First-principles data

- noncrystalline SiO2 surface with 4.1 OH per 100 Å², etch step (*O)SiF3 + HCl(g) + NH3(g) → *OH + NH3(g) + SiClF3(g) (HCl breaking the last Si-O back bond, with NH3 as the proton's relay; once the site has reacted with 2 HF), four-coordinate Si site, Si-F = 1.56/1.57/1.57 Å and Si-O = 1.60 Å in the initial state, 1.60 Å bond dissociates, 1.45 nm² periodic cell: HSE06-D3(BJ)//r2SCAN+rVV10 with a ωB97M-V cluster correction (remark: r2SCAN+rVV10 missed its lab check on barriers; a barrierless path may exist; a higher saddle may lie on the way; one patch of a glass that a learned potential made; one site of one small amorphous model; the product is barely a minimum; the saddle covers only a later part of the step; the saddle covers only part of the step; the surface is metastable, as it has a lower form) energy barrier for the back reaction from the adsorbed product complex 0.00 eV